DFT results

Formula; Space group; Functional; Remark; Result
B1 Dy1 Fe4; P6/mmm, no. 191; r2SCAN; 4f moments left out; magnetic moment 1.40 μB per atom
Hg1 Mg3 S4; P4̄3m, no. 215; HSE06; -; atomic volume 23.4 Å3/atom